Simulation summary

optB88-vdW gives 6R-tantalum(IV) selenide an electronic density of states near the Fermi level (within about 0.4 eV) of 0.558 states/eV per atom.

r²SCAN-L predicts that neutral gallium on the zirconium site in tetragonal ZrGaSe in P4/nmm, No. 129 (supercell of 24 atoms) has an electronic density of states near the Fermi level (within about 0.4 eV) of 0.478 states/eV per atom.